Computed values

In experiments on LiF (Fm-3m), the band gap is 13.6 eV (direct, at zone centre). When B1 LiF is calculated with revPBE+D3(BJ), the calculated largest energy gap near the Fermi level is 9.353 eV and the calculated E_gap (HOMO-LUMO) is 9.353 eV.

When a neutral vacancy on the S sublattice (VS) (4-fold site) in BiCdS2Br (C2/m, monoclinic) (30-atom cell) is calculated with r2SCAN meta-GGA, the calculated largest energy gap near the Fermi level is 1.296 eV and the calculated E_gap (HOMO-LUMO) is 1.296 eV.